| Compound | Symmetry | Theory | Mean refractive index change per unit pressure [10⁻³ per GPa] | Largest stress-optical coefficient [per TPa] | Highest AO figure of merit for longitudinal acoustic waves [10⁻¹⁵ s³/kg] |
|---|---|---|---|---|---|
| tetragonal ordered Cs$_{0.5}$Rb$_{0.5}$ClF | I4mm | r2SCAN | 23.14 | 41.77 | 39.19 |